First-principles data

[Boltzmann equation in r2SCAN, with Ca's mass set to 24.3] trigonal Ca4Bi2O9 in P-3c1, #165, temperature: 300, grain: 20, mass of: Ca, mass: 24.3: coherence fraction κ_C/(κ_P + κ_C) at 300 K from r2SCAN BTE calculations with one element's mass modified = 8.18 %, four-phonon contribution to the total scattering rate of heat-carrying phonons at 300 K with one element's mass modified (BTE, r2SCAN) = 3.4 %, Λ_50 at 300 K (phonon BTE, r2SCAN, mass of one element changed) = 74.0 nm, κ_L along a at 300 K (BTE, r2SCAN, one element's mass modified) = 6.31 W/m·K, b-axis lattice thermal conductivity at 300 K (BTE, r2SCAN) with the atomic mass of one element changed = 6.31 W/m·K, κ_ph ∥ c (300 K, phonon BTE, DFT-r2SCAN, modified mass for one element) = 5.40 W/m·K
[Boltzmann equation in r2SCAN, with Ca's mass set to 24.3] Ca2OSe in Pmmn, temperature: 300, mass of: Ca, mass: 24.3: coherence fraction κ_C/(κ_P + κ_C) at 300 K from r2SCAN BTE calculations with one element's mass modified = 3.49 %, four-phonon contribution to the total scattering rate of heat-carrying phonons at 300 K with one element's mass modified (BTE, r2SCAN) = 8.1 %, Λ_50 at 300 K (phonon BTE, r2SCAN, mass of one element changed) = 15.2 nm, κ_L along a at 300 K (BTE, r2SCAN, one element's mass modified) = 6.01 W/m·K, b-axis lattice thermal conductivity at 300 K (BTE, r2SCAN) with the atomic mass of one element changed = 9.90 W/m·K, κ_ph ∥ c (300 K, phonon BTE, DFT-r2SCAN, modified mass for one element) = 4.54 W/m·K
[Boltzmann equation in r2SCAN, with K's mass set to 85.5] orthorhombic KY(TeO3)2 in Pnma, #62, temperature: 300, mass of: K, mass: 85.5: coherence fraction κ_C/(κ_P + κ_C) at 300 K from r2SCAN BTE calculations with one element's mass modified = 44.51 %, four-phonon contribution to the total scattering rate of heat-carrying phonons at 300 K with one element's mass modified (BTE, r2SCAN) = 27.0 %, Λ_50 at 300 K (phonon BTE, r2SCAN, mass of one element changed) = 3.2 nm, κ_L along a at 300 K (BTE, r2SCAN, one element's mass modified) = 0.66 W/m·K, b-axis lattice thermal conductivity at 300 K (BTE, r2SCAN) with the atomic mass of one element changed = 1.25 W/m·K, κ_ph ∥ c (300 K, phonon BTE, DFT-r2SCAN, modified mass for one element) = 0.60 W/m·K
[Boltzmann equation in r2SCAN, with Si's mass set to 72.6] chalcopyrite ZnSiP2, temperature: 300, mass of: Si, mass: 72.6: coherence fraction κ_C/(κ_P + κ_C) at 300 K from r2SCAN BTE calculations with one element's mass modified = 0.42 %, four-phonon contribution to the total scattering rate of heat-carrying phonons at 300 K with one element's mass modified (BTE, r2SCAN) = 7.4 %, Λ_50 at 300 K (phonon BTE, r2SCAN, mass of one element changed) = 541.9 nm, κ_L along a at 300 K (BTE, r2SCAN, one element's mass modified) = 41.54 W/m·K, b-axis lattice thermal conductivity at 300 K (BTE, r2SCAN) with the atomic mass of one element changed = 41.54 W/m·K, κ_ph ∥ c (300 K, phonon BTE, DFT-r2SCAN, modified mass for one element) = 42.24 W/m·K
[Boltzmann equation in r2SCAN, with Mg's mass set to 65.4] rhombohedral BiMgO3 in R3, #146, temperature: 300, mass of: Mg, mass: 65.4: coherence fraction κ_C/(κ_P + κ_C) at 300 K from r2SCAN BTE calculations with one element's mass modified = 11.00 %, four-phonon contribution to the total scattering rate of heat-carrying phonons at 300 K with one element's mass modified (BTE, r2SCAN) = 6.0 %, Λ_50 at 300 K (phonon BTE, r2SCAN, mass of one element changed) = 61.4 nm, κ_L along a at 300 K (BTE, r2SCAN, one element's mass modified) = 3.52 W/m·K, b-axis lattice thermal conductivity at 300 K (BTE, r2SCAN) with the atomic mass of one element changed = 3.52 W/m·K, κ_ph ∥ c (300 K, phonon BTE, DFT-r2SCAN, modified mass for one element) = 3.62 W/m·K
[Boltzmann equation in r2SCAN, with Si's mass set to 122] PtSiSb in Pbca, temperature: 300, mass of: Si, mass: 122.0: coherence fraction κ_C/(κ_P + κ_C) at 300 K from r2SCAN BTE calculations with one element's mass modified = 1.07 %, four-phonon contribution to the total scattering rate of heat-carrying phonons at 300 K with one element's mass modified (BTE, r2SCAN) = 3.0 %, Λ_50 at 300 K (phonon BTE, r2SCAN, mass of one element changed) = 98.4 nm, κ_L along a at 300 K (BTE, r2SCAN, one element's mass modified) = 12.62 W/m·K, b-axis lattice thermal conductivity at 300 K (BTE, r2SCAN) with the atomic mass of one element changed = 10.27 W/m·K, κ_ph ∥ c (300 K, phonon BTE, DFT-r2SCAN, modified mass for one element) = 8.41 W/m·K
[Boltzmann equation in r2SCAN, with W's mass set to 24.3] orthorhombic Mg3WN4 in Pmn21, #31, temperature: 300, mass of: W, mass: 24.3: coherence fraction κ_C/(κ_P + κ_C) at 300 K from r2SCAN BTE calculations with one element's mass modified = 0.73 %, four-phonon contribution to the total scattering rate of heat-carrying phonons at 300 K with one element's mass modified (BTE, r2SCAN) = 3.0 %, Λ_50 at 300 K (phonon BTE, r2SCAN, mass of one element changed) = 136.8 nm, κ_L along a at 300 K (BTE, r2SCAN, one element's mass modified) = 44.37 W/m·K, b-axis lattice thermal conductivity at 300 K (BTE, r2SCAN) with the atomic mass of one element changed = 40.05 W/m·K, κ_ph ∥ c (300 K, phonon BTE, DFT-r2SCAN, modified mass for one element) = 47.23 W/m·K
[Boltzmann equation in r2SCAN, with Ge's mass set to 28.1] monoclinic NaGaGe2O6 in C2/c, #15, temperature: 300, mass of: Ge, mass: 28.1: coherence fraction κ_C/(κ_P + κ_C) at 300 K from r2SCAN BTE calculations with one element's mass modified = 16.78 %, four-phonon contribution to the total scattering rate of heat-carrying phonons at 300 K with one element's mass modified (BTE, r2SCAN) = 13.9 %, Λ_50 at 300 K (phonon BTE, r2SCAN, mass of one element changed) = 16.0 nm, κ_L along a at 300 K (BTE, r2SCAN, one element's mass modified) = 3.13 W/m·K, b-axis lattice thermal conductivity at 300 K (BTE, r2SCAN) with the atomic mass of one element changed = 3.43 W/m·K, κ_ph ∥ c (300 K, phonon BTE, DFT-r2SCAN, modified mass for one element) = 4.54 W/m·K
[Boltzmann equation in r2SCAN, with As's mass set to 31] wurtzite GaAs in P63mc, #186, temperature: 300, mass of: As, mass: 31.0: coherence fraction κ_C/(κ_P + κ_C) at 300 K from r2SCAN BTE calculations with one element's mass modified = 0.00 %, four-phonon contribution to the total scattering rate of heat-carrying phonons at 300 K with one element's mass modified (BTE, r2SCAN) = 24.0 %, Λ_50 at 300 K (phonon BTE, r2SCAN, mass of one element changed) = 782.6 nm, κ_L along a at 300 K (BTE, r2SCAN, one element's mass modified) = 82.80 W/m·K, b-axis lattice thermal conductivity at 300 K (BTE, r2SCAN) with the atomic mass of one element changed = 82.80 W/m·K, κ_ph ∥ c (300 K, phonon BTE, DFT-r2SCAN, modified mass for one element) = 76.64 W/m·K
[Boltzmann equation in r2SCAN, with Na's mass set to 6.9] NaAlSi2O6 jadeite, temperature: 300, mass of: Na, mass: 6.9: coherence fraction κ_C/(κ_P + κ_C) at 300 K from r2SCAN BTE calculations with one element's mass modified = 5.00 %, four-phonon contribution to the total scattering rate of heat-carrying phonons at 300 K with one element's mass modified (BTE, r2SCAN) = 6.0 %, Λ_50 at 300 K (phonon BTE, r2SCAN, mass of one element changed) = 44.5 nm, κ_L along a at 300 K (BTE, r2SCAN, one element's mass modified) = 11.40 W/m·K, b-axis lattice thermal conductivity at 300 K (BTE, r2SCAN) with the atomic mass of one element changed = 10.70 W/m·K, κ_ph ∥ c (300 K, phonon BTE, DFT-r2SCAN, modified mass for one element) = 17.28 W/m·K
[Boltzmann equation in r2SCAN, with Hg's mass set to 112.4] rhombohedral ordered Hg0.5Cd0.5Se0.5S0.5 in R3m, #160, temperature: 300, mass of: Hg, mass: 112.4: coherence fraction κ_C/(κ_P + κ_C) at 300 K from r2SCAN BTE calculations with one element's mass modified = 7.34 %, four-phonon contribution to the total scattering rate of heat-carrying phonons at 300 K with one element's mass modified (BTE, r2SCAN) = 46.1 %, Λ_50 at 300 K (phonon BTE, r2SCAN, mass of one element changed) = 7.6 nm, κ_L along a at 300 K (BTE, r2SCAN, one element's mass modified) = 1.42 W/m·K, b-axis lattice thermal conductivity at 300 K (BTE, r2SCAN) with the atomic mass of one element changed = 1.42 W/m·K, κ_ph ∥ c (300 K, phonon BTE, DFT-r2SCAN, modified mass for one element) = 1.03 W/m·K
[Boltzmann equation in r2SCAN, with Cu's mass set to 107.9] tetragonal AgCuInGaTe4 in I-4, #82, temperature: 300, mass of: Cu, mass: 107.9: coherence fraction κ_C/(κ_P + κ_C) at 300 K from r2SCAN BTE calculations with one element's mass modified = 2.17 %, four-phonon contribution to the total scattering rate of heat-carrying phonons at 300 K with one element's mass modified (BTE, r2SCAN) = 19.5 %, Λ_50 at 300 K (phonon BTE, r2SCAN, mass of one element changed) = 185.4 nm, κ_L along a at 300 K (BTE, r2SCAN, one element's mass modified) = 3.43 W/m·K, b-axis lattice thermal conductivity at 300 K (BTE, r2SCAN) with the atomic mass of one element changed = 3.43 W/m·K, κ_ph ∥ c (300 K, phonon BTE, DFT-r2SCAN, modified mass for one element) = 3.20 W/m·K